Simulation summary

## ordered Zr0.5Ti0.5As [R3m]
PBEsol results
lowest Γ-point phonon frequency excluding acoustic modes (imaginary reported as negative): 171.0 cm^-1